Computed values

Within PET-MAD-S 1.6 (machine-learned potential), intermetallic ZnPb (P-6m2, no. 187) (fixed CdPb cell) (remark: without LO-TO splitting) is found to have a highest Γ-point phonon frequency of 69 cm⁻¹. C16 Zr2Rh ((001) plane strained biaxially by -1.5%) was studied in r2SCAN (remark: without LO-TO splitting), where its highest Γ-point phonon frequency equals 202 cm⁻¹.